formula	symmetry	case	theory	remark	result
low quartz (silica)	-	S substitutional on O, defect charge 0, C1 point symmetry	RPBE at r²SCAN's lattice	-	interatomic distance d_S–Si from the defect S, averaged over 2 adjacent Si atoms 2.081 angstrom
HfO<sub>2</sub>(-111) (monoclinic, hydroxylated, terminal OH 2.3/nm², bridging OH 2.3/nm²)	-	band of the bend of OH bonded to Al and Hf (mixed with the Al-C stretch of CH2 bonded to Al and C; the lower in wavenumber of 2 such; one mode per cell) at the reacting site after the step O-H* + AlEt3 → O-AlEt2* + C2H6, A<sub>cell</sub> = 1.3 nm²	r²SCAN+rVV10	such values missed their lab check in r2SCAN+rVV10; the product may have lower forms	harmonic frequency ω 590 1/cm
ZnSe (zinc selenide)	-	Pb substitutional on Zn, charge 0, atom: Se with 3 Zn at 2.43 Å and 1 Pb at 2.85 Å, 2.9 Å from the defect	PBEsol ΔSCF on r²SCAN geometries	such values missed their lab check, which had only other elements	binding-energy shift of the Se 3d photoemission peak from its position in the defect-free material -0.38 eV
zinc-blende GaSb	F-43m	O on Sb's site, charge +1, C3v symmetry	PBEsol at r²SCAN's lattice	-	⟨d(O–Ga)⟩ (defect O, 3 neighbors, 64-site cell, 1 k-point) 2.021 angstrom
Cr at the (20-21)[1-210] symmetric tilt grain boundary of hcp Ru	-	1 solute atom per 0.72 nm²	RPBE	only its sign in r2SCAN was checked against measurements	change in ideal work of separation per segregant atom, Rice-Wang thermodynamic model, segregant at its most favourable site on either fracture surface (negative if embrittling) -0.04 eV
the aqueous cleavage of the Ti-O bond of TiF3-OSi(OH)3 (a cluster model of a silicate of Ti) by HF	-	3 further explicit waters, etchant at 1 mol/L, a path on which the metal first binds the new group	r²SCAN-D4/SMD//B3LYP-D4	this method missed its lab check; the change with temperature is unreliable; the metal has fewer neighbors than in many solids, so may react far more easily than its film; the metal may hold too few waters; ωB97M-V's barriers on metals are below measured ones; forms with a further bridge, which can be much lower, were left out	lg(k/s⁻¹) per bond from Eyring theory at 80 °C and c(etchant) = 1 mol/L 7.3
3C-silicon carbide	F-43m, no. 216	Zn substitutional on C, defect charge +1, spin magnetic moment 3 μ<sub>B</sub>	PBEsol (partly with r²SCAN force constants) + T-matrix	not checked against measurements; the defect's scattering is probably a little low; a charged defect's resonance can depend on the cell's size; leaves out scattering by the defect's spin or reorientation; from a small supercell, whose images affect the defect strongly	ν<sub>res</sub>, lowest resonant scattering frequency of phonons, sharp or broad, from phase shifts 3.8 THz
dissociation of adsorbed MoO<sub>2</sub>I<sub>2</sub> into adsorbed MoOI<sub>2</sub> and O on O-precovered Mo(110) (10.7 O atoms per nm²)	-	lateral cell area: 1.12 nm²	harmonic transition-state theory on RPBE//rev-vdW-DF2	the layer has a lower arrangement that the search missed; the barrier may be far too high, as the path may not begin at the reactant's lowest pose; the layer rearranges into a higher form than its reference, and a lower one may exist	log10 γ (reaction probability per gas-phase collision with the surface, no blocking by the layer, 300 °C) -2.7
zinc-blende Si<sub>0.5</sub>Ge<sub>0.5</sub>	-	pair made of a P substitutional on Ge and a Ge-site vacancy, chemically ordered alloy, total spin moment of 0 μ_B in the +1 charge state and 1 μ_B in the 0 charge state, with the 0 state in a metastable geometry	HSE06	the same atoms are lower as another defect	mass-weighted displacement ΔQ between charge states +1 and 0 4.09 amu^½ Å; largest atom displacement on changing charge state, +1/0 0.30 angstrom
alpha-alumina	R-3c, no. 167	pair made of a Mg substitutional on Al and a Mg substitutional on Al, charge +1, spin 3/2, about C1 symmetry, nucleus: Mg with 6 O at 1.90 to 2.28 Å, part of the defect, 2.01 Å from the atom with the most spin	HSE06	the ground state is unsure; the isotropic part lacks core polarization	isotropic part of the ²⁵Mg hyperfine tensor 1.54 MHz; anisotropic ²⁵Mg hyperfine coupling constant b (A∥ = a + 2b) 0.15 MHz
Al substitution for Ni at the (111) TB in MnP-type NiSi	-	1 solute atom per 1.14 nm²	RPBE	not checked against measurements; the cut leaves faces that lie above the crystal's plain ones	ΔW<sub>sep</sub> per solute atom (Rice-Wang), as-cleaved solute site, negative for embrittlement -0.49 eV
clean InP(110) surface	-	reaction Al(CH3)3(g) → Al(CH3)2* + CH3* (dissociative adsorption; Al(CH3)2 goes to the P atom and CH3 to the In atom) at two top atoms that face each other across a trough (bare In and bare P), lateral cell size 1.47 nm²	rev-vdW-DF2//r²SCAN+rVV10	not checked against measurements	adsorption energy E<sub>ads</sub> of the reactant (negative = exothermic) -1.24 eV
pristine Ir(111)	-	band of the umbrella of CH3 bonded to Al and Ir (one mode per cell) at the reacting site before the step Cl* + AlMe2* → AlMe2Cl (earlier: AlMe2Cl monomer dissociates at its bond to Cl), A<sub>cell</sub> = 1.0 nm²	GGA-PBEsol	not checked against measurements	IR intensity per cell with the field normal to the surface 1.1 km/mol
adlayer of NiCp on Al-terminated NiAl(100)	-	lateral cell area: 1.0 nm²	optB88-vdW//rev-vdW-DF2	not checked against measurements	mean energy of formation per adsorbate from Ni(s), CH<sub>4</sub>(g) and H<sub>2</sub>(g) at 1.0 per nm² 3.52 eV; mean energy of formation per adsorbate from Ni(s), CH<sub>4</sub>(g) and H<sub>2</sub>(g) at 2.0 per nm² 3.59 eV; mean energy of formation per adsorbate from Ni(s), CH<sub>4</sub>(g) and H<sub>2</sub>(g) at 3.0 per nm² 3.69 eV; mean energy of formation per adsorbate from Ni(s), CH<sub>4</sub>(g) and H<sub>2</sub>(g) at 4.0 per nm² 4.18 eV
Ni(EtCp) adsorbed on Al-terminated Ni2Al3(10-11)	-	-	optB88-vdW//rev-vdW-DF2	the same calculation in rev-vdW-DF2 missed its lab check	ΔE<sub>f</sub> (vs. Ni(s), CH<sub>4</sub>(g), H<sub>2</sub>(g)) 4.44 eV
monoclinic ZrO2	P21/c	Tc on Zr's site, net spin 2 μB at charge +1 and 3 μB at charge 0	HISS + one-dimensional multiphonon theory with HSE06 coupling	the host also self-traps holes; from an extrapolated curve; depends on where the coupling is taken; such values missed their lab check badly, and real capture can be far faster	hole capture cross-section σ<sub>p</sub> at 300 K via direct multiphonon emission, defect charge q = 0 before capture 3.8e-17 cm²
Ti cluster with 3 atoms on Ag(111)	-	best structure from the search, no reaction with the substrate	GGA-PBEsol	the same calculation in r2SCAN+rVV10 missed its lab check	energy released per atom when isolated adatoms aggregate into the cluster (positive if exothermic) 1.07 eV; E_(N−1) + E<sub>1</sub> − E<sub>N</sub> (adsorbed clusters and isolated adatom) 1.72 eV; ΔE per atom relative to bulk metal 1.66 eV; mean adsorption energy per atom relative to free atoms (positive = exothermic) 4.16 eV
single S atom interacting with a perfect free-standing monolayer of 1H-MoS<sub>2</sub>	-	-	rev-vdW-DF2 on r²SCAN+rVV10 geometries	r2SCAN+rVV10 missed the one such barrier measured; bonds of the sheet break open; the guest pulls one of the sheet's atoms from its place; the atom probably desorbs more easily than it passes; changing places with one of the sheet's atoms may be far easier; partly strain, at r2SCAN+rVV10's lattice constant	barrier to cross the sheet from the site where it first adsorbs 5.29 eV
clean GaSb(110) surface	-	neutral Si atom on Ga's site, lateral cell area of 1.58 nm²	r²SCAN+rVV10	this method missed its lab check	energy change on moving the atom from the sixth layer to the top layer -0.71 eV; E<sub>seg</sub>(6→2), negative = favourable -0.33 eV; E<sub>seg</sub> (layer 6 → layer 3), negative if favorable -0.25 eV; E<sub>seg</sub>, 6th → 4th layer (negative if favorable) -0.14 eV
amorphous In-Zn-O with In:Zn = 1:2	-	Zn atom (neighbours O at 1.96, 1.97, 2.02 and 2.37 Å; H at 1.64 Å; nearest metal In at 2.97 Å; 1.64 Å from the defect) at interstitial H (charge -1; as H on metal; nearest metals Zn at 1.6 Å, In at 1.8 Å, Zn at 2.3 Å, Zn at 3.3 Å and In at 3.4 Å)	r²SCAN	not checked against measurements; a learned potential made the glass; usually not the lowest form at this charge; without the cell's charged background, about 0.2 eV higher per unit of positive charge; with the core hole its sign may differ	initial-state ΔBE(Zn 1s) vs. the Zn mean in the defect-free film 0.22 eV; initial-state Zn 1s core-level shift (CLS) from the same atom's binding energy in the pristine structure 0.04 eV
amorphous Ga-Zn-O with Ga:Zn = 2:1	-	Ga atom (bonded to 4 O; 3.51 Å from the defect) at an O vacancy holding one H (charge +1; as H on metal; the missing O was bonded to 3 Ga; nearest metals Ga at 1.6 Å, Ga at 2.7 Å, Ga at 3.2 Å, Ga at 3.4 Å and Zn at 3.4 Å)	HSE06 on r²SCAN geometries	such values missed their lab check; a learned potential made the glass	quadrupole interaction constant C_Q of the ⁷¹Ga nucleus -24.8 MHz
the reaction Rh(hfac)(CO)2* → Rh(hfac)(CO)* + CO* on Rh(111) precovered with 2.5 CH3 per nm²	-	1.57 nm² cell, hfac: hexafluoroacetylacetonate	rev-vdW-DF2	this method missed its lab check on clean surfaces' barriers; the search may have missed a lower arrangement of the layer	E<sub>a</sub> from the adsorbed reactant 0.49 eV; transition-state energy relative to the gas-phase reactant -2.97 eV; transition-state destabilization relative to the clean surface, both energies referenced to the gas (positive = less stable) 0.02 eV
cuprite cuprous oxide	-	pair made of a Cl substitutional on O and a Zn substitutional on Cu, energetically preferred configuration in each charge state	HSE06	not checked against measurements	lowest principal elastic dipole moment at charge 0 (positive sign: defect expands the lattice) 1.7 eV; intermediate principal elastic dipole component, charge 0 (sign convention: positive = expansive) 5.2 eV; largest eigenvalue of the defect force-dipole tensor at charge 0 (positive when the defect expands the lattice) 9.6 eV
rutile SnO2	P42/mnm	In on Sn's site next to interstitial H, charge +1, spin 1/2, about C1 symmetry, nucleus: Sn with 6 O at 2.05 to 2.08 Å, 4.8 Å from the atom with the most spin	PBEsol on HSE06 geometries	the isotropic part lacks core polarization	isotropic component of the tin-119 hyperfine tensor 22.6 MHz; axial component b of the tin-119 hyperfine tensor (A∥ = A<sub>iso</sub> + 2b) -0.14 MHz
HfSiO4	I41/amd	P on Si's site next to Si on Hf's site, charge 0, spin 1/2, about C1 symmetry, nucleus: Hf with 8 O at 2.11 to 2.26 Å, 6.21 Å from the atom with the most spin	PBEsol on HSE06 geometries	the isotropic part lacks core polarization	¹⁷⁷Hf isotropic hyperfine parameter a<sub>iso</sub> 3.48 MHz; ¹⁷⁷Hf dipolar HFC A<sub>dip</sub> (A∥ = A<sub>iso</sub> + 2A_dip) 0.16 MHz
amorphous Ga-Zn-O with Ga:Zn = 1:5	-	Zn atom (bonded to 4 O; 2.52 Å from the defect) at an O vacancy holding two H (charge +2; as one H on metal and a hydroxyl; the missing O was bonded to 1 Ga and 3 Zn; nearest metals Ga at 1.8 Å, Zn at 1.9 Å, Zn at 2.5 Å, Ga at 3.2 Å and Zn at 3.2 Å)	r²SCAN	such values missed their lab check; a learned potential made the glass	C_Q(⁶⁷Zn) 27.9 MHz; η<sub>Q</sub> 0.82
Al7BN8	Cm	P on N's site, an ordered alloy, on the 2a site with 1 B + 3 Al neighbours at a mean 1.83 Å	HSE06	this charge state isn't settled	P–N nearest-neighbour bond length for charge +6 1.72 angstrom; P displacement from the ideal lattice site, charge state +6 1.78 angstrom; P–N nearest-neighbour bond length for charge +4 1.76 angstrom; P displacement from the ideal lattice site, charge state +4 1.35 angstrom; P–N nearest-neighbour bond length for charge +2 1.85 angstrom; P displacement from the ideal lattice site, charge state +2 0.28 angstrom
one boron atom introduced into the amorphous Ta<sub>36</sub>Si<sub>14</sub>N<sub>50</sub> structure	-	in one cell, at the highest saddle of the easiest endless path, with nearby atoms N 1.42, Si 1.94, Si 2.14, Ta 2.51, Ta 2.96 Å away	r²SCAN	a learned potential made the glass	B Bader charge 0.07 e; estimated partial volume per B atom 3.7 Å3; maximum host-atom displacement (Si atom) 0.41 angstrom
gas-phase reaction SiCl3(CH2CH2CH3) + Si(OH)(OSiH3)3 → SiCl2(OH)(CH2CH2CH3) + SiCl(OSiH3)3	-	second reactant: a molecular model of a lone silanol; surface modeled: silica	ωB97X-D3(BJ)	-	ΔS<sub>rxn</sub> at 298 K and 1 bar -5.4 J/(mol K)
CH<sub>3</sub>CH<sub>2</sub>CH<sub>3</sub> adsorbed on Al/Cu-terminated θ-CuAl<sub>2</sub>(101)	-	-	r²SCAN+rVV10//rev-vdW-DF2	the same calculation in rev-vdW-DF2 missed its lab check	E<sub>ads</sub> (negative if bound) -0.28 eV; formation energy referenced to gas-phase CH<sub>4</sub> and H<sub>2</sub> 1.23 eV
amorphous Si<sub>2</sub>N<sub>2</sub>O with NH<sub>2</sub>, OH and NH surface densities of 1.7, 3.4 and 3.4 nm⁻², respectively	-	etch step (*N)(*O)2Si(NH2) + HF(g) + NH3(g) → (*N)(*O)2SiF + NH3(g) + NH3(g) (HF replacing NH2, with NH3 as the proton's relay), at the silicon atom that originally has 1.63 and 1.64 Å Si-O bonds and 1.71 and 1.72 Å Si-N bonds, losing the 1.71 Å bond, 1.18 nm² per cell	RPBE//r²SCAN+rVV10	not checked against measurements; its edge-sharing tetrahedra may be unusually reactive; one patch of a glass that a learned potential made; one site of one small amorphous model; the surface is metastable, as it has a lower form	energy of the separated products relative to the separated reactants -0.95 eV; energy of the adsorbed products relative to the separated reactants -1.47 eV; energy to remove the two co-adsorbed product molecules to the gas phase 0.53 eV
amorphous oxide with a metal composition of In:Ga:Zn = 3:2:1	-	In atom (bonded to 6 O; 3.30 Å from the defect) at an O vacancy holding two H (charge 0; as two H on metals; the missing O was bonded to 1 In, 1 Ga and 1 Zn; nearest metals Ga at 1.8 Å, Zn at 1.9 Å, In at 2.2 Å, Ga at 3.2 Å and Ga at 3.5 Å)	r²SCAN	such values missed their lab check, which had only other elements; a learned potential made the glass; the sign means little, as η is near 1	¹¹⁵In nuclear quadrupole coupling constant (C_Q) -227 MHz; η<sub>Q</sub> 0.94